Computed values

r2SCAN gives a GeO16Sn7(1 1 0) slab (space group Immm, #71) a specific surface energy of 1.38 J m-2.
r2SCAN+rVV10 predicts that a Be2CsF8Sb(10-10) slab (space group P-3, #147) has an IP of 7.89 eV.
r2SCAN gives a CuGeSc(1 0 0) slab (space group F-43m, #216) an electron work function of 3.71 eV.
r2SCAN predicts that B4HoSc (space group P6/mmm, #191) has a ρ(300 K) for 8 nm × 8 nm wire from r2SCAN of 24.3 micro-ohm cm.
r2SCAN predicts that AgAuI2 (space group Cc, #9) has a total magnetic moment per atom of 0.00 μB/atom.
Boltzmann equation in r2SCAN gives BeS2Zn (space group I-42d, #122) (temperature: 300, grain: 20) an average lattice thermal conductivity at room temperature from the Boltzmann transport equation with r2SCAN of 21.07 W/m-K, a worst-direction phonon thermal conductivity kph at room temperature (Boltzmann transport, r2SCAN) of 20.96 W/m-K, a max/min LTC anisotropy at room temperature (DFT-r2SCAN + BTE) of 1.01, a mean relative phonon linewidth at room temperature (BTE, r2SCAN) of 0.63 %, a ratio of coherence conductivity κc to total lattice thermal conductivity κL at room temperature (BTE with the r2SCAN functional) of 0.57 % and a direction-averaged κL (r2SCAN, 300 K, 20 nm grains) of 3.2 W/m-K.
r2SCAN gives BaCu2O (space group P4/nmm, #129) a V/N of 17.6 Å³/atom.
r2SCAN+rVV10 gives Sr2AuO3 (space group C2/m) an enthalpy of formation of -2.16 eV/atom.
Boltzmann equation in r2SCAN+rVV10 gives HgMg3Po4 (space group Pmn2_1, #31) (temperature: 300) an average lattice thermal conductivity at room temperature from the Boltzmann transport equation with r2SCAN of 0.59 W/m-K, a worst-direction phonon thermal conductivity kph at room temperature (Boltzmann transport, r2SCAN) of 0.51 W/m-K, a max/min LTC anisotropy at room temperature (DFT-r2SCAN + BTE) of 1.32, a r2SCAN+vdW average phonon linewidth-to-frequency ratio at room temperature of 5.7 % and a ratio of coherence conductivity κc to total lattice thermal conductivity κL at room temperature (BTE with the r2SCAN functional) of 17.10 %.
Ziman's formula (on r2SCAN's electron-phonon coupling, with PBEsol's spin-orbit correction) predicts that GeScTe (space group P4/nmm, #129) (spin-orbit: if heavy) has a temperature coefficient of the phonon-limited resistivity at room temperature (r2SCAN, with any spin-orbit correction) of 0.354 % per K.
r2SCAN+U predicts that Cu3Ga2O6Sc (space group P6_3/mcm, #193) has a total magnetic moment per atom of 0.00 μB/atom.
r2SCAN gives MoO6WZn (space group P4_2nm, #102) a calculated energy gap of 0.98 eV.